crystal; case; functional; remark; result
a-SiO2 (4.1 OH/nm²); "reaction O-H* + Si(NCO)4 → O-Si(NCO)3* + HNCO at a full inhibitor layer of (dimethylamino)trimethylsilane (bound by SiMe3(NMe2) + H* → SiC3H9* + C2H7N; 2.8 per nm²), less one molecule per cell,, 1.45 nm² cell, gas at 10 Pa"; transition-state theory on rev-vdW-DF2//r2SCAN+rVV10; "not checked against measurements; one patch of a glass that a learned potential made; the slab has a lower form; with estimated vibrations"; "log10 of the net rate per site in s⁻¹, ignoring competing reactions (150 °C) -12.1; log10 of the net rate per site in s⁻¹, ignoring competing reactions (250 °C) -10.3; log10 of the net rate per site in s⁻¹, ignoring competing reactions (350 °C) -9.1"
a-HfO2 (6.7 OH/nm²); "reaction [C4H9S]* + HfCp(OMe)3 → OMe* + [C4H9S]Hf(C5H5)(OMe)2 (HfCp(OMe)3 = (cyclopentadienyl)trimethoxohafnium) at a full inhibitor layer of butanethiol (bound by BuSH + OH* → C4H9S* + H2O; 3.3 per nm²), 1.19 nm² cell, gas at 10 Pa"; transition-state theory on r2SCAN+rVV10; "not checked against measurements; from a constrained structure, not a true saddle; in the adsorbed product the ligand only bridges to the surface; one patch of a glass that a learned potential made; with estimated vibrations"; "log10 of the net rate per site in s⁻¹, ignoring competing reactions (150 °C) -1.7; log10 of the net rate per site in s⁻¹, ignoring competing reactions (250 °C) -2.8; log10 of the net rate per site in s⁻¹, ignoring competing reactions (350 °C) -3.5"
clean Cu(111); "reaction HfCp2Me2 → HfC11H13* + CH3* (HfCp2Me2 = bis(cyclopentadienyl)dimethylhafnium) at a full inhibitor layer of acetylacetone (enol) (bound by Hacac → C5H7O2* + ½ H2; 2.7 per nm²), less one molecule per cell,, 1.48 nm² cell, gas at 10 Pa"; transition-state theory on rev-vdW-DF2//r2SCAN+rVV10; "not checked against measurements; a lower path may exist; from a constrained structure, not a true saddle; the inhibitors move aside, over an unknown barrier; the product can fall back, so it assumes a further step that takes 1 s; with estimated vibrations"; "log10 of the net rate per site in s⁻¹, ignoring competing reactions (150 °C) -11.7; log10 of the net rate per site in s⁻¹, ignoring competing reactions (250 °C) -12.2; log10 of the net rate per site in s⁻¹, ignoring competing reactions (350 °C) -12.5"
(2×1) oxygen-covered W(110) surface (½ ML in threefold sites); reaction MoCl5 → MoCl4* + Cl*, 1.13 nm² cell, gas at 10 Pa; transition-state theory on rev-vdW-DF2//r2SCAN+rVV10; "this method missed its lab check on sticking probabilities; an upper limit; no saddle was found"; "log10 of the net rate per site in s⁻¹, ignoring competing reactions (150 °C) 4.2; log10 of the net rate per site in s⁻¹, ignoring competing reactions (250 °C) 4.1; log10 of the net rate per site in s⁻¹, ignoring competing reactions (350 °C) 4.1; log10 of the net rate per site in s⁻¹, ignoring competing reactions (450 °C) 4.1"
clean TiN(100) surface; "reaction CCTBA → Co2(CO)6* + C6H10* (CCTBA = dicobalt hexacarbonyl tert-butylacetylene) at a full inhibitor layer of aniline (bound by aniline → C6H6N* + ½ H2; 4.5 per nm²), less one molecule per cell,, 1.78 nm² cell, gas at 10 Pa"; transition-state theory on optB88-vdW//r2SCAN+rVV10; "not checked against measurements; from a constrained structure, not a true saddle; its electronic state is in doubt; the final products' energy is unknown; the inhibitors move aside, over an unknown barrier; with estimated vibrations"; "log10 of the net rate per site in s⁻¹, ignoring competing reactions (150 °C) -54.2; log10 of the net rate per site in s⁻¹, ignoring competing reactions (250 °C) -44.2; log10 of the net rate per site in s⁻¹, ignoring competing reactions (350 °C) -37.5"